DFT-r2SCAN predicts that an In atom (bonded to 5 O; 3.52 Å from the defect) at interstitial H (charge -1; as H on metal; nearest metals In at 1.8 Å, In at 2.1 Å, In at 2.3 Å, In at 2.8 Å and In at 3.5 Å) in amorphous indium gallium oxide with an atomic In:Ga ratio of 3:1 (remark: such values missed their lab check, which had only other elements; a learned potential made the glass; usually not the lowest form at this charge) has a C_Q(¹¹⁵In) of 238 MHz and an electric field gradient asymmetry parameter of 0.17.